Simulation summary

HSE06 predicts that 1T-SnS2 (monolayer, free-standing), defect: Cl adatom (remark: one charge is never the lowest in HSE06 (negative U); such values missed their lab check) has a charge-state transition level (+/0) referenced to the VBM of 1.75 eV, a charge-state transition level (+/0) under the CBM of 0.77 eV, a vacuum-aligned ε(+1/0) of -5.69 eV, a charge-state transition level (0/-) referenced to the VBM of 1.55 eV, a charge-state transition level (0/-) under the CBM of 0.97 eV and a vacuum-aligned ε(0/-1) of -5.89 eV.

r2SCAN on r2SCAN+rVV10 geometries gives a Si atom (in Cl5Si2; bonded to 2 Cl and Si, and to Si of the surface) of the adsorbed product of the step Si-H* + Si2Cl6 → Si-Si(SiCl3)Cl2* + HCl (SiCl3 = trichlorosilyl) on H/Si(100)-(2×1) (1 ML, one H per dimer atom) (adsorbate coverage of 0.85 per nm²) (remark: the product may have lower forms) a ground-state QTAIM charge of Si of 1.33 e, a net Bader charge of the core-ionized silicon atom, core-hole charge included of 0.34 e and a core-hole-induced increase in the adsorbate's Bader electron count (overestimates CT) of 0.62.

transition-state theory on r2SCAN+rVV10 predicts that an isolated Ru adatom on W(110) with 25% Au in the top layer (remark: not checked against measurements; the adatom is metastable, as it's lower once it enters or rearranges the surface; the added element's arrangement is assumed; the prefactor is assumed, and may be tenfold off) has a rate per path of the adatom exchange mechanism with a surface-layer atom at 25 °C of 0.0017 s⁻¹, a rate per path of the adatom exchange mechanism with a surface-layer atom at 100 °C of 1.9 s⁻¹, a rate per path of the adatom exchange mechanism with a surface-layer atom at 250 °C of 6000 s⁻¹ and a rate per path of the adatom exchange mechanism with a surface-layer atom at 400 °C of 520000 s⁻¹.

optB86b-vdW predicts that a bilayer of WSSe (Se-W-S from the bottom) on MoSe2 in AbA AcA stacking (site letters run upward, cations lowercase and anions uppercase, layers constrained to equal in-plane lattice constants) (remark: not checked against measurements) has an out-of-plane potential difference (top minus bottom, in vacuum) of -696.6 mV.

PBEsol predicts that In-doped wurtzite AlN with In on 50% of cation sites (zero stress, one Al24In24N48 special quasirandom structure (SQS)) has a vL along c at constant D of 7.40 km s⁻¹.

PBE0-D3(BJ)//ωB97X-D3(BJ) predicts that the gas-phase dissociative electron attachment e⁻ + acac → CH3C(O)CHCO⁻ + CH3 (parent molecule: the neutral radical of the acetylacetonato ligand) (remark: not checked against measurements) has a reaction threshold energy from thermochemistry at 0 K of 0.46 eV.

rev-vdW-DF2//r2SCAN+rVV10 predicts that (cyclopentadienyl)tris(dimethylamido)hafnium adsorbed on a full inhibitor layer of hexanethiol (bound by HexSH → C6H13S* + ½ H2; 6.1 per nm²), less one molecule per cell, on Cu(111) (clean surface) (slab cell with a surface area of 1.48 nm²) (remark: not checked against measurements) has a ΔE_ads for the molecularly adsorbed state (negative = stable) of -0.53 eV.

harmonic transition-state theory on r2SCAN+rVV10//rev-vdW-DF2 predicts that the reaction Rh(CH3C(O)CHC(CH2)O)(acac)2* → Rh(acac)2* + CH3C(O)CHC(CH2)O* on Rh(211) (acac: acetylacetonate) (remark: the same calculation in rev-vdW-DF2 missed its lab check on barriers; the slab's lower magnetic state isn't used) has a log10 k_fwd (s⁻¹) at 200 °C of 3.7, a log10 k_fwd (s⁻¹) at 300 °C of 5.7, a log10 k_fwd (s⁻¹) at 400 °C of 7.1 and a log10 of the backward rate constant in site⁻¹ s⁻¹ at 300 °C and unit coverages of -2.7.